Computed values

compound & case & functional & remark & initial-state chemical shift of the In 1s binding energy from its mean in the defect-free film [eV] & initial-state ΔBE(In 1s) vs. the same atom without the defect [eV] \\
\hline
InGaZnO$_{4}$ (amorphous, low density, 5.53 g/cm³) & In atom (with a share of the trapped electrons; neighbours O at 2.08, 2.18 and 2.18 Å; nearest metal In at 2.87 Å; 2.18 Å from the defect) at an O vacancy (charge 0; the missing O was bonded to 3 In and 1 Ga; nearest metals In at 2.2 Å, Ga at 2.2 Å, In at 2.4 Å, In at 2.8 Å and In at 3.0 Å) & r²SCAN & not checked against measurements; a learned potential made the glass; with the core hole its sign may differ & 1.00 & 0.85 \\